Calculated properties

Crystal	Symmetry	System	Functional	Remark	Result
CH3N on Al/Co-terminated CoAl(110)	-	-	optB88-vdW//rev-vdW-DF2	the same calculation in rev-vdW-DF2 missed its lab check	E_form (ref. CH4(g), NH3(g), H2(g)) 0.18 eV
DB_N (Si–N–Si site) in the vicinity of the SiO2-on-Si3N4 interface	-	4.4 Å into the amorphous Si3N4 from interface 1	HISS	one site in one model; shallow levels aren't counted	stable charge state at the a-Si3N4 VBM 1 e; stable defect charge for the Fermi level at the bottom of the conduction band of amorphous Si3N4 -1 e
a-InGaZnO4 (cooling rate 3 K/ps)	-	O atom (neighbours Ga at 1.85 Å (which has 5 O), Zn at 2.08 Å (4 O), In at 2.16 Å (6 O), In at 2.19 Å (6 O)), defect-free, quenched sample 4, 1 eV broadening, energy scale calibrated to ZnO's measured peak	LAK with a full core hole on r²SCAN geometries	not checked against measurements; a learned potential made the glass	O K-edge XANES peak height (absolute cross section, peak 1 of 3) 1.28 Mb; O K-edge XAS intensity at the top of peak 2 of 3 (as a cross section) 0.74 Mb; photoabsorption cross-section σ at the 3rd of 3 O K-edge peaks 0.41 Mb
m-phase HfO2(001) on an amorphous SiO2 layer	-	Hf atom (bonded to 2 H at 2.02 Å and 6 O at 2.10 to 2.40 Å; bonded to the added H; 1.4 Å into the monoclinic HfO2 from the interface) at an O vacancy with added 2 H (charge 0; 1.2 Å into the monoclinic HfO2 from the interface) in a stack	r²SCAN ΔSCF on HSE06 geometries	atoms' shifts narrowly missed their lab check; one small model of the interface; the frozen core made Hf's shifts 21% too large in test molecules	defect-induced shift in the Hf 4f binding energy of the same atom -0.19 eV
the gas-phase dissociative ionization e⁻ + TaH2F → TaHF + H⁺ + 2 e⁻	-	-	ωB97M-V//ωB97X-D3(BJ)	not checked against measurements; a ground state's spin is unsure	thermodynamic threshold (T = 0 K) 16.81 eV
AlN	P63mc	ordered alloy with P on 1 of 8 N sites, wurtzite structure, neutral Al8N7P cell of symmetry P3m1, in shear on (10-10) along [-12-10], other stresses relaxed	HSE06 on r²SCAN geometries	on a coarse k-mesh that may miss the band edges	bandgap between the highest occupied and lowest unoccupied states at the maximum of the r2SCAN stress–strain curve (zero if the guest species contributes free carriers) 2.76 eV
antimony cluster (n = 5) on a bare TaN(100) substrate in the distorted cubic phase	-	unreacted with the surface	PBEsol	the same calculation in r2SCAN+rVV10 missed its lab check; a larger cell may hold a lower, longer shape; a soft, vacancy-free slab, unlike the real crystal	energy of the heaped or upright form less the flat-lying form 0.73 eV
substitutional S on Si sites at the WSi2(110)/TiN(111) interface (tetragonal WSi2, Ti-terminated TiN)	-	substituting on the most compressed Si site, one solute atom per 0.71 nm², matched at 4:9 surface cells, rotated by 0.2°, TiN strained by 1.2% and 0.4%	r²SCAN	not checked against measurements; an idealized interface, with no sites tried inside the TiN	E_seg relative to a substitutional site in bulk WSi2 (negative if bound) -1.52 eV